According to DD-r²SCAN + one-dimensional multiphonon theory with HSE06 coupling, a F–H defect pair ($\mathrm{F_{O}}$–$\mathrm{H_{i}}$) in monoclinic HfO$_{2}$ (4-fold Hf-coordinated O site, mean distance 2.20 Å, total magnetic moment 1 μB for q = -1 and 0 μB for q = -2, metastable configuration for q = -1) (remark: it has rearranged away from the named sites; one charge is never the lowest (negative U); such values missed their lab check badly, and real capture can be far faster) has a direct multiphonon electron capture cross-section at 300 K, charge state -1 of 8.3e-16 cm².